Computed values

crystal  space group  case  functional  remark  volume change [%]
Sc₂In₃Ga₂N₇  I4mm  2 GPa  r²SCAN  -  -0.975
InGa₂TeSe₂  P3m1  1.5 GPa  HSE06+D3  -  -6.112
PbMgS₂  P3m1  4 GPa  r²SCAN  -  -7.959
Ag₆ZnGa  P6̄m2  3 GPa  r²SCAN  -  -2.708
MnCu₅As  P4/mmm  20 GPa  r²SCAN  -  -11.76
Au₅Ag₄Sb  P3m1  4 GPa  r²SCAN  -  -3.705
Zr₅Ti₃Co₂Ag₆  I4mm  10 GPa  PBEsol  -  -6.913
SrMnBi₂  I4̄m2  6 GPa  PBEsol  -  -11.54
ReF6  R-3  at 1 GPa  r²SCAN+D3(BJ)  -  -6.371
Sc₄ZrFe₅  P4/mmm  6 GPa  r²SCAN  doubtful: the run may have ended in a false, metastable or unconverged electronic or spin state  -10.30
PtFe6Ni7  P4/mmm  at 4.5 GPa  r²SCAN  -  -2.088
Pb₂TiO₄  I4/mmm  12 GPa  HSE06  -  -6.962
CSe2  P42/mnm  at 6 GPa  r²SCAN+rVV10  -  -28.16
ZnS  P63mc  at 5 GPa  HSE06  -  -5.594
Ge₈SiC₇  P3m1  1 GPa  r²SCAN+rVV10  -  -1.647